Simulation summary

r2SCAN+rVV10 run on NiNbSi (space group Pnma) finished: volume = 13 Å³ per atom